DFT results

Compound; System; Method; Remark; Result
a-InGaZnO (In:Ga:Zn = 1:1:4); O atom (neighbours Ga at 1.87 Å (which has 4 O), Zn at 2.04 Å (4 O), In at 2.18 Å (5 O), Zn at 2.23 Å (5 O)), defect-free, quenched sample 3, 1 eV broadening, energy scale calibrated to ZnO's measured peak; r2SCAN with a full core hole; "not checked against measurements; a learned potential made the glass"; "peak cross-section of the O K-edge absorption (1st of 4 peaks) 1.05 Mb; peak cross-section of the O K-edge absorption (2nd of 4 peaks) 1.10 Mb; peak cross-section of the O K-edge absorption (3rd of 4 peaks) 0.41 Mb; peak cross-section of the O K-edge absorption (4th of 4 peaks) 0.48 Mb"
a-InGaZnO (In:Ga:Zn = 10:1:1); O atom (neighbours In at 2.19 Å (which has 6 O), In at 2.20 Å (5 O), In at 2.25 Å (6 O)), defect-free, quenched sample 4, 1 eV broadening, energy scale calibrated to ZnO's measured peak; r2SCAN with half a core hole; "not checked against measurements; a learned potential made the glass"; "peak cross-section of the O K-edge absorption (1st of 3 peaks) 1.51 Mb; peak cross-section of the O K-edge absorption (2nd of 3 peaks) 0.80 Mb; peak cross-section of the O K-edge absorption (3rd of 3 peaks) 0.71 Mb"
a-In-Zn-O (cation ratio In:Zn = 1:3); mean spectrum of 32 random O atoms, defect-free, 1 eV broadening, energy scale calibrated to ZnO's measured peak; LAK with a full core hole on r2SCAN geometries; "not checked against measurements; a learned potential made the glass"; peak cross-section of the O K-edge absorption (the only peak) 0.92 Mb
amorphous In-Ga-Zn oxide (In:Ga:Zn = 2:2:1); "O atom (of a hydroxyl; neighbours Ga at 2.02 Å (which has 5 O), Zn at 2.07 Å (4 O), In at 2.48 Å (6 O); H at 0.979 Å; 0.98 Å from the defect) at interstitial H (charge +1; as a hydroxyl; nearest metals Ga at 2.5 Å, Zn at 2.6 Å, In at 2.8 Å, In at 2.8 Å and In at 3.0 Å), 1 eV broadening, energy scale calibrated to ZnO's measured peak"; r2SCAN with half a core hole; "not checked against measurements; a learned potential made the glass"; peak cross-section of the O K-edge absorption (the only peak) 1.25 Mb
amorphous phase of InGaZnO4 (270 K/ps quench); O atom (neighbours Ga at 1.86 Å (which has 4 O), Zn at 1.96 Å (4 O), In at 2.31 Å (6 O), In at 2.35 Å (5 O)), defect-free, quenched sample 3, 1 eV broadening, energy scale calibrated to ZnO's measured peak; r2SCAN with a full core hole; "not checked against measurements; a learned potential made the glass"; "peak cross-section of the O K-edge absorption (1st of 3 peaks) 1.12 Mb; peak cross-section of the O K-edge absorption (2nd of 3 peaks) 0.44 Mb; peak cross-section of the O K-edge absorption (3rd of 3 peaks) 0.35 Mb"
a-In-Ga-O (cation ratio In:Ga = 1:1); O atom (neighbours Ga at 1.84 Å (which has 4 O), In at 2.02 Å (4 O), In at 2.25 Å (5 O)), defect-free, quenched sample 4, 1 eV broadening, energy scale calibrated to ZnO's measured peak; LAK with a full core hole on r2SCAN geometries; "not checked against measurements; a learned potential made the glass"; "peak cross-section of the O K-edge absorption (1st of 4 peaks) 0.97 Mb; peak cross-section of the O K-edge absorption (2nd of 4 peaks) 0.76 Mb; peak cross-section of the O K-edge absorption (3rd of 4 peaks) 0.51 Mb; peak cross-section of the O K-edge absorption (4th of 4 peaks) 0.47 Mb"
a-InGaZnO (In:Ga:Zn = 1:2:1); mean spectrum of 32 random O atoms, defect-free, 1 eV broadening, energy scale calibrated to ZnO's measured peak; r2SCAN with a full core hole; "not checked against measurements; a learned potential made the glass"; peak cross-section of the O K-edge absorption (the only peak) 0.97 Mb
a-InGaZnO (In:Ga:Zn = 4:1:1); O atom (neighbours Zn at 1.93 Å (which has 4 O), Zn at 1.94 Å (4 O), In at 2.08 Å (5 O), In at 2.37 Å (6 O)), defect-free, quenched sample 1, 1 eV broadening, energy scale calibrated to ZnO's measured peak; r2SCAN with half a core hole; "not checked against measurements; a learned potential made the glass"; "peak cross-section of the O K-edge absorption (1st of 2 peaks) 1.04 Mb; peak cross-section of the O K-edge absorption (2nd of 2 peaks) 1.21 Mb"